First-principles data

Formula & System & Functional & Remark & Vertical photodetachment energy of the anion [eV] \\
\hline
gaseous 1-C4F8 & name: octafluoro-1-butene & B2GP-PLYP-D3(BJ)//ωB97X-D3(BJ) & not checked against measurements & 2.11 \\
gaseous OsF4 & name: osmium tetrafluoride & PBE0-D3(BJ)//ωB97X-D3(BJ) & not checked against measurements & 4.01 \\